DFT results

We ran RPBE on rescaled r2SCAN geometries on a freestanding (111) thin film (t = 0.78 nm) of cubic RuAl [No. 221] (thickness 9 atomic layers, two Al-terminated surfaces, plus an ordered top-side F adlayer, areal density 6.5 at./nm²) (remark: this method missed its lab check on elements' work functions) and found that its (Φ_top + Φ_bottom)/2 is 4.94 eV.
When the Al(111) surface carrying 29.0 adsorbed hydrogen atoms per nm², with no termination before adsorption (0.83 nm² supercell) is calculated with r2SCAN+rVV10 (remark: a rebuilt layer, which a real surface needn't reach; this method missed its lab check on level shifts), the Φ is 4.00 eV and the work function change relative to the unmodified surface is -0.19 eV.
We ran rev-vdW-DF2 on PtSi(011) (Si termination, axes b < a < c) with a NH adlayer (supercell area of 1.58 nm²) (remark: the surface itself rearranges; may be far too high, as forms that rebuild the surface were set aside) and found that its work function at a coverage of 10.1 per nm² is 4.04 eV, its Bader net charge per adsorbed species (mean) at 10.1/nm² is -1.28 e, its work function at a coverage of 13.3 per nm² is 4.92 eV and its Bader net charge per adsorbed species (mean) at 13.3/nm² is -1.22 e.
When a free-standing 3.03 nm thick (110) film of Al3Sc [Pm-3m] (21 atomic layers, both faces Al-terminated) is calculated with RPBE on rescaled r2SCAN geometries (remark: this method missed its lab check on elements' work functions), the work function Φ is 3.97 eV.
We ran PBEsol on rescaled r2SCAN geometries on a freestanding (100) thin film (t = 2.41 nm) of cubic CoSi [No. 198] (44 atomic planes, top and bottom Co/Si-terminated and truncated 0.87 Å above the next Co/Si plane) (remark: this method missed its lab check on elements' work functions) and found that its work function Φ is 4.61 eV.
When a layer of adsorbed C6H6 on Mo/Si-terminated tetragonal MoSi2(110) (supercell area of 1.25 nm²) is calculated with rev-vdW-DF2, the work function at a coverage of 0.8 per nm² is 4.06 eV, the Bader net charge per adsorbed species (mean) at 0.8/nm² is -0.05 e, the work function at a coverage of 1.6 per nm² is 3.84 eV, the Bader net charge per adsorbed species (mean) at 1.6/nm² is -0.07 e, the work function at a coverage of 2.4 per nm² is 3.72 eV and the Bader net charge per adsorbed species (mean) at 2.4/nm² is -0.08 e.
When a full inhibitor layer of acetylacetone (enol) (bound by Hacac → C5H7O2* + ½ H2) on bare Co(0001) slab (1.47 nm² surface unit cell, packing density 2.7 molecules/nm²) is calculated with r2SCAN+rVV10, the Φ is 3.16 eV.
When the (CH3)3CN(ads) layer on TaN(10-11) (ε phase, N-term.) (supercell area of 1.12 nm²) is calculated with rev-vdW-DF2 (remark: a forced packing, past saturation), the work function at a coverage of 4.5 per nm² is 3.40 eV and the Bader net charge per adsorbed species (mean) at 4.5/nm² is -0.82 e.
When an adlayer of atomic Ti on Al-terminated γ-TiAl(110) (1.37 nm² cell) is calculated with rev-vdW-DF2 (remark: the surface itself rearranges), the work function at a coverage of 18.3 per nm² is 3.60 eV.
We ran r2SCAN+rVV10 on a pseudomorphic Os film on Ir(110) (3 ML) and found that its WF is 4.67 eV, its shortest distance between the first layer and substrate Ir atoms is 2.69 angstrom, its atoms-in-molecules (AIM) charge per atom of the first layer is 0.19 e, its layer-resolved Hirshfeld spin moment per atom of the top layer, absolute value is 0.00 Bohr magnetons and its d-band center of the top layer relative to the Fermi level is -1.76 eV.
When a suspended 1.21 nm diameter [100]-oriented nanowire of orthorhombic TiSi2 [No. 70] (crystal axes a, b, c in increasing length, each repeating unit containing 39 atoms as Ti13Si26) is calculated with r²SCAN (remark: this method missed its lab check on elements' work functions; partly reconstructed from the ideal cut), the work function Φ is 4.18 eV.
When a free-standing 0.95 nm diameter [110] nanowire of CuAl2 [I4/mcm] (42 atoms per repeat, as Al28Cu14) is calculated with PBEsol on rescaled r2SCAN geometries (remark: this method missed its lab check on elements' work functions), the work function Φ is 4.24 eV.
When a pseudomorphic Re film on Ta(100) (3 ML) is calculated with r2SCAN+rVV10, the WF is 4.41 eV, the shortest distance between the first layer and substrate Ta atoms is 2.75 angstrom, the atoms-in-molecules (AIM) charge per atom of the first layer is -0.65 e, the layer-resolved Hirshfeld spin moment per atom of the top layer, absolute value is 0.00 Bohr magnetons and the d-band center of the top layer relative to the Fermi level is -0.94 eV.
When a suspended 1.09 nm diameter [111]-oriented nanowire of cubic PtAl [No. 198] (modeled as a periodic Al27Pt27 cell of 54 atoms) is calculated with PBEsol on rescaled r2SCAN geometries (remark: this method missed its lab check on elements' work functions; partly reconstructed from the ideal cut), the work function Φ is 4.45 eV.
When a 1,5-cyclooctadiene (cod) adlayer on Pt(111) (1.69 nm² cell, cod: 1,5-cyclooctadiene) is calculated with rev-vdW-DF2 (remark: at best metastable in rev-vdW-DF2; a forced packing, past saturation), the work function at a coverage of 4.7 per nm² is 4.03 eV and the Bader net charge per adsorbed species (mean) at 4.7/nm² is -0.03 e.
When surface-bound OH on the mixed N/Ti-terminated (100) plane of TiN (supercell area of 1.07 nm²) is calculated with rev-vdW-DF2, the work function at a coverage of 7.5 per nm² is 4.86 eV, the Bader net charge per adsorbed species (mean) at 7.5/nm² is -0.52 e, the work function at a coverage of 9.3 per nm² is 4.97 eV, the Bader net charge per adsorbed species (mean) at 9.3/nm² is -0.51 e, the work function at a coverage of 11.2 per nm² is 4.95 eV and the Bader net charge per adsorbed species (mean) at 11.2/nm² is -0.50 e.
When a freestanding (111) thin film (t = 2.18 nm) of cubic NiSi2 [No. 225] (21-atomic-layer slab, Si-terminated on both sides, unrelaxed spacing of 0.78 Å to the subsurface Ni layer) is calculated with PBEsol on rescaled r2SCAN geometries (remark: this method missed its lab check on elements' work functions), the work function Φ is 4.56 eV.
When an adlayer of acac on Ru/Si-terminated CsCl-type RuSi(110) (0.97 nm² cell, acac: acetylacetonate) is calculated with rev-vdW-DF2, the work function at a coverage of 4.1 per nm² is 3.76 eV, the Bader net charge per adsorbed species (mean) at 4.1/nm² is -0.85 e, the work function at a coverage of 5.1 per nm² is 4.61 eV and the Bader net charge per adsorbed species (mean) at 5.1/nm² is -0.76 e.
We ran rev-vdW-DF2 on F/IrAl(110) adlayer system with atomic F on the mixed Al/Ir termination (supercell area of 1.02 nm²) and found that its work function at a coverage of 1.0 per nm² is 5.75 eV and its Bader net charge per adsorbed species (mean) at 1.0/nm² is -0.88 e.
We ran PBEsol on rescaled r2SCAN geometries on a free-standing 1.07 nm thick (100) film of Cu [Fm-3m] (6 atomic layers, with 7.8 O atoms/nm² adsorbed in an ordered layer on the top face) (remark: this method missed its lab check on elements' work functions) and found that its (Φ_top + Φ_bottom)/2 is 4.92 eV.
We ran r2SCAN+rVV10 on a pseudomorphic Al film on Zr(0001) (3 ML) (remark: the slab's magnetism may be an artefact) and found that its WF is 4.46 eV, its shortest distance between the first layer and substrate Zr atoms is 2.99 angstrom and its layer-resolved Hirshfeld spin moment per atom of the top layer, absolute value is 0.00 Bohr magnetons.
When a pseudomorphic Ta film on Pt(111) (2 ML) is calculated with r2SCAN+rVV10 (remark: the slab's magnetism may be an artefact), the WF is 5.35 eV, the shortest distance between the first layer and substrate Pt atoms is 2.74 angstrom, the atoms-in-molecules (AIM) charge per atom of the first layer is 0.55 e, the layer-resolved Hirshfeld spin moment per atom of the top layer, absolute value is 0.00 Bohr magnetons and the d-band center of the top layer relative to the Fermi level is 1.12 eV.
We ran r2SCAN+rVV10 on a pseudomorphic Pt film on Rh(100) (1 monolayer) and found that its WF is 5.67 eV, its shortest distance between the first layer and substrate Rh atoms is 2.70 angstrom, its atoms-in-molecules (AIM) charge per atom of the first layer is -0.16 e, its layer-resolved Hirshfeld spin moment per atom of the top layer, absolute value is 0.00 Bohr magnetons and its d-band center of the top layer relative to the Fermi level is -2.56 eV.
We ran rev-vdW-DF2 on molybdenum (110) substrate carrying an adsorbed layer of atomic chlorine (supercell area of 1.12 nm²) and found that its work function at a coverage of 7.1 per nm² is 4.63 eV, its Bader net charge per adsorbed species (mean) at 7.1/nm² is -0.57 e, its work function at a coverage of 8.0 per nm² is 4.59 eV, its Bader net charge per adsorbed species (mean) at 8.0/nm² is -0.56 e, its work function at a coverage of 8.9 per nm² is 4.63 eV and its Bader net charge per adsorbed species (mean) at 8.9/nm² is -0.55 e.